| crystal | case | functional | remark | result |
|---|---|---|---|---|
| reaction Ti(N(CH3)2)3(NH2)(Cp)* → Ti(HN(CH3)2)(N(CH3)2)2Cp(NH)* on N/Ti-terminated TiN(100) | - | RPBE//rev-vdW-DF2 | this method puts whole depositions too far uphill | reaction energy with each species adsorbed separately -0.81 eV |
| lone Au atom on a substrate-free h-BN monolayer having a single vacancy at an B site | where it lands | r²SCAN+rVV10 | - | net Bader charge of Au 0.75 e; Hirshfeld magnetic moment of Au 0.79 Bohr magnetons; net magnetic moment (spin) 2 Bohr magnetons; d_min(Au–N) 2.03 Å |
| amorphous InGaZnO4 | O atom (bonded to 2 In and 2 Zn; 2.75 Å from the defect) at an O vacancy holding two H (charge 0; as two H on metals; the missing O was bonded to 3 In and 1 Zn; nearest metals In at 2.1 Å, In at 2.3 Å, Zn at 2.3 Å, In at 2.4 Å and Zn at 2.9 Å) | LAK on r²SCAN geometries | such values missed their lab check; a learned potential made the glass; includes a lasting rearrangement of the glass | ¹⁷O quadrupolar coupling constant C_Q -3.68 MHz |
| Al substituting for Hf in a stack of amorphous HfO2 sandwiched between W(110) electrodes, with 6.2 nm⁻² of excess O | 3.1 Å from the electrode's outer plane at interface 1, in the amorphous HfO2, at a site bonded to 7 O, 8.8×10¹³ per cm² | LAK | one site in one model; includes a wider rearrangement of the stack; only its sign was checked against measurements | change in the barrier to electrons at the gate electrode (positive when the effective work function goes up) 0.15 eV |
| silicon dangling bond (three carbon neighbors) with added hydrogen near the interface between SiO2 and the (1-100) face of 4H-SiC | 0.4 Å into the 4H-SiC from interface 2 | HSE06 | one site in one model; a lower structure may be missing; the defect moves or rebonds away from this site; this method missed its lab check | trap energy E_T − E_V for the +1/0 transition, with E_V of 4H-SiC 0.18 eV |
| polar orthorhombic (Pca21) HfO2 with Sc on 18.8% of the cation sites and compensating vacancies on 4.69% of the O sites | stress-free, one quasi-random Hf26Sc6O61 cell, lowest unconstrained path found for polarization reversal in 32 formula units | r2SCAN | not checked against measurements; the polar phase is strongly distorted; a more distorted form of the stress-free polar phase is lower | transition-state energy for polarization switching, relative to the initial polar state 44.8 meV per formula unit |
| brookite TiO2 with 4 Al for Ti and 2 O vacancies in 8 formula units | lowest arrangement found, stress-free | r²SCAN+rVV10 | this method missed its lab check; the rutile cell is probably only metastable; the brookite cell is partly reconstructed; these methods wrongly put other TiO2 phases below rutile; the brookite cell's phonons weren't tested | energy with the rutile phase taken as zero -163.7 meV per formula unit |
| clean C54-TiSi2(001) surface | reaction MoOF4 → MoF4* + O* (with further changes of bonds), 1.57 nm² cell | r²SCAN+rVV10 | other bonds change too; the slab has a lower form | Bader net atomic charge of the reacting Ti at the saddle point 1.56 e; Bader net atomic charge of the reacting Si at the saddle point -0.46 e; Bader net atomic charge of the reacting Mo at the saddle point 1.60 e; Bader net atomic charge of the reacting O at the saddle point -1.46 e |
| pyridine adsorbed on hydroxylated anatase TiO2(001), with 4.7 terminal OH per nm² | coverage 0.78 per nm², intact | r²SCAN+rVV10 | the real surface's reconstruction is left out | shortest N_ads–Ti_surf bond distance 2.35 Å |
| hydroxylated rutile SnO2(110), with 4.7 terminal OH and 4.7 bridging OH per nm², after adsorbing 1.6 HF per nm² | 1.29 nm² cell | r²SCAN+rVV10 | from a provisional projection; sensitive to the slab's thickness | ICOHP_avg,before of retained Sn–O back bonds for surface Sn that ends up bonded to 1 added F -4.54 eV; avg. ICOHP (Sn–O back bonds, intact), after modification, surface Sn bound to 1 added F -4.66 eV |
| gaseous Cd(OH)2 | name: dihydroxocadmium | r²SCAN-D4//ωB97X-D3(BJ) | not checked against measurements | IE_v 10.03 eV; adiabatic ionization potential 9.95 eV; electron affinity at the fixed neutral geometry 0.25 eV; adiabatic electron affinity EA_ad 0.76 eV; first VDE of the corresponding monoanion 1.59 eV |
| complex of one oxygen vacancy and 2 hydrogen atoms near the a-Al2O3/a-InGaZnO4 interface | 1.4 Å into the amorphous Al2O3 from interface 2 | r2SCAN | one site in one model; a nearby site is lower; a lower state of another sort isn't counted; a lower structure may be missing; the passivant doesn't stay bonded at the defect; includes a wider rearrangement of the stack; an unsure charge correction; not checked against measurements | energy required to remove 2 H as free atoms, with E_F at the VBM of amorphous InGaZnO4 8.63 eV; E_b relative to 2 free H atoms (positive if bound), E_F at midgap of a-InGaZnO4 7.12 eV; total binding energy with respect to 2 isolated H atoms (positive = stable), Fermi level at the a-InGaZnO4 conduction band edge 5.61 eV |
| amorphous In-Zn mixed oxide with a molar In-to-Zn ratio of 1:1 | In atom (neighbours O at 2.14, 2.17, 2.25, 2.32 and 2.41 Å; H at 1.81 Å; nearest metal Zn at 3.06 Å; 1.81 Å from the defect) at an O vacancy holding two H (charge 0; as two H on metals; the missing O was bonded to 4 In; nearest metals In at 2.1 Å, In at 2.2 Å, In at 2.2 Å, In at 2.3 Å and Zn at 3.5 Å) | LAK on r²SCAN geometries | such values missed their lab check, which had only other elements; a learned potential made the glass | ¹¹⁵In quadrupolar coupling constant C_Q -303 MHz; EFG asymmetry parameter η 0.47 |
| gaseous OsF | name: osmium monofluoride | ωB97X-D3(BJ) | - | zero point energy (ZPE) 0.042 eV; harmonic frequency 683 cm-1 |
| reaction Ni(tmeda)Cl2* → NiCl2* + tmeda* on Ni/Si-terminated NiSi(111) | tmeda: tetramethylethylenediamine | harmonic transition-state theory on rev-vdW-DF2 | this method missed its lab check on barriers; the path may rise further; it probably has a faster way to split; only an estimate, as no saddle converged | log10 of the forward rate constant in s⁻¹ at 200 °C 8.6; log10 of the forward rate constant in s⁻¹ at 300 °C 9.2; log10 of the forward rate constant in s⁻¹ at 400 °C 9.6; log10 of the reverse rate constant in s⁻¹ at 300 °C, per site at unit coverages -4.1; log10 of the reactive uptake coefficient per gas-surface collision at T = 300 °C 0.0 |
| MoO2Cl⁻ + Cl dissociation channel of electron attachment to an isolated MoO2Cl2 molecule | - | CCSD(T)//ωB97X-D3(BJ) | not checked against measurements; some of this molecule's thresholds have a large triples correction; a ground state's spin is unsure | thermodynamic energy threshold E_thr at 0 K 1.79 eV |